Simulation summary

Within PBEsol, orthorhombic Mo₃Cu [Cmmm] (using the V₃Cu cell parameters) is found to have an average DOS within approximately ±0.2 eV of the Fermi level of 0.526 states/eV per atom and an average band velocity magnitude at EF of 7.309 10⁵ m/s.
Within PET-OMAD-S (machine-learned potential), monoclinic ordered Sn₂.₅Ge₀.₅Si₂C [Cm] is found to have a Hill shear modulus of 38.80 GPa, a Hill-averaged Young's modulus of 99.07 GPa, a Γ-point frequency of the computational cell's topmost phonon branch of 764.0 cm-1, an energy relative to the composition-weighted average of Ge₃Si₂C and Sn₃Si₂C in their Imm2 forms of 38.58 meV/atom, a νH of 0.277 and a polycrystalline P-wave velocity of 4.925 km/s.
Within PET-OMAD-S (machine-learned potential), rutile stannic oxide [P4₂/mnm] (under uniaxial strain of -4.5% in the [110] direction, other dimensions fixed) is found to have a ΔE vs. the undeformed cell of 32.46 meV/atom and a σ (uniaxial, tension positive) of -20.22 GPa.
ZrWN [Imma] was studied in r²SCAN, where its average DOS within approximately ±0.2 eV of the Fermi level equals 0.403 states/eV per atom, its Drude ħω_p (rms average over x, y and z) equals 4.249 eV and its (ρλ)_avg over directions equals 14.61 10⁻¹⁶ Ω m².
trigonal Sn₃Hg₂PbS₆ [P3̄1m] was studied in PET-MAD-S 1.6 (machine-learned potential), where its Γ-point frequency of the computational cell's topmost phonon branch equals 280.8 cm-1.
Within PET-MAD-S 1.6 (machine-learned potential), orthorhombic AlBNSb [Pmm2] is found to have a minimum optical phonon frequency ω_min at the Γ point (imaginary modes negative) of 120.0 cm-1.
tetragonal Ba₂CoAuN [P4/mmm] (external pressure of 1.5 GPa) was studied in SOGGA, where its mean atomic volume equals 21.7 Å³/atom.
Within HISS, tetragonal NbV₅In₂ [I4/mmm] is found to have a calculated band gap of 0.00 eV.